Formula  Symmetry  System  experiment  Method  Remark  γ$_{surf}$ [J/m²]
tetragonal Zr$_{2}$PdAl$_{2}$ intermetallic  No. 127  (100) surface plane, 19.4 Å thick film  -  GGA-PBEsol  -  2.00
orthorhombic ytterbium(II) bromide(110) slab  No. 60  10.1 Å thick film  -  HSE06 hybrid DFT  -  0.17
LaNiCu2  P-1  (001) surface, 12.0 Å film  -  r2SCAN+rVV10  -  1.45
MgMo4Ir5  P4/mmm  (110) surface, 3.9 Å film  -  GGA-PBEsol  -  3.12
monoclinic CaBi$_{2}$O$_{4}$ (calcium bismuth oxide)  No. 12  (010) surface plane, 8.8 Å thick film  -  GGA-PBEsol  -  0.86
monoclinic Cs$_{2}$PbBr$_{4}$ (cesium lead bromide)  No. 12  (100) surface plane, 6.2 Å thick film  -  PET-OMAD-S (machine-learned potential)  -  0.14
rhombohedral Na$_{3}$LaCl$_{6}$ (sodium lanthanum chloride)  No. 148  (11$\bar{2}$0) surface plane, 7.0 Å thick film  -  r2SCAN meta-GGA  -  0.18
MgCdS2  Cm  (010) surface, 8.1 Å film  -  PET-MAD-S 1.6 (machine-learned potential)  -  0.56
orthorhombic LaInOSe$_{2}$(110) slab  No. 39  5.3 Å thick film  -  GGA-PBEsol  -  0.56
monoclinic BaCuBSe$_{3}$(001) slab  No. 12  7.1 Å thick film  -  SCAN+rVV10  doubtful: it includes the strain energy of another functional's geometry  0.25
tetragonal Mg$_{4}$Bi$_{2}$N (magnesium bismuth nitride)  No. 139  (100) surface plane, 8.7 Å thick film  -  r2SCAN meta-GGA  -  0.65
NaO2Cl  C2/c  (100) surface, 5.8 Å film  -  HSE06 hybrid DFT  -  0.12
monoclinic zirconium dioxide(001) slab  -  7.8 Å thick film  ZrO2 (monoclinic, P21/c): mean surface energy 1.9 J/m² (surface enthalpy, derived from experimental data)  SevenNet-l3i5 (machine-learned potential)  -  1.12
tetragonal SrRuGa intermetallic  No. 129  (101) surface plane, 15.1 Å thick film  -  optB88-vdW  doubtful: it includes the strain energy of another functional's geometry  1.08
orthorhombic VNiGe (vanadium nickel germanide)  No. 62  (110) surface plane, 7.7 Å thick film  -  HSE06 hybrid DFT  doubtful: it includes the strain energy of another functional's geometry  2.18
orthorhombic ordered Cd$_{0.5}$Zn$_{0.5}$S$_{0.5}$Se$_{0.5}$(110) slab  No. 31  14.0 Å thick film  -  PBEsol+D3  doubtful: it includes the strain energy of another functional's geometry  0.60